Calculated properties

(11-20) surface of α-AlF3, reaction Al(C2H5)* + 2 F* → Al vacancy + AlF2(C2H5)(g) at a top Al atom (originally bonded to 5 F), cell area 1.39 nm² / r2SCAN+rVV10 (remark: not checked against measurements) / energy cost of releasing the etch product from the surface into the gas phase: 4.26 eV